Calculated properties

1. Sc$_6$NiGa$_5$ in No. 65: HSE06 calculated electronic band gap 0.0 eV
2. (010)-oriented Cu$_2$SiSe$_3$ surface in No. 44, 11.5-Å-thick slab: HISS calculated electronic band gap 1.0 eV
3. (100)-oriented ordered In$_{0.5}$Ga$_{0.5}$P$_{0.5}$Sb$_{0.5}$ surface in No. 25, 14.7-Å-thick slab: r2SCAN calculated electronic band gap 0.5 eV
4. Pb4Sn4Se2TeS5 in Immm: r2SCAN calculated electronic band gap 0.0 eV